First-principles data

ordered Sn0.5Ge0.4375Si0.0625 [P3m1, #156], neutral Sn-site vacancy (V_Sn) (site 4 of 8), 48-atom supercell, referenced to the pure elements by DFT-r2SCAN -> formation energy 1.0 eV
Ni4PtPdB2 [Amm2, #38] by DFT-PBEsol -> volume 10 Å³ per atom
FeNbGe [Pnma, #62], (010)-oriented surface, t_film = 7.6 Å by DFT-r2SCAN -> work function 4.5 eV
TaGeSb [P4/nmm, #129], (100)-oriented surface, t_film = 5.6 Å by DFT-r2SCAN -> surface energy 1.6 J/m²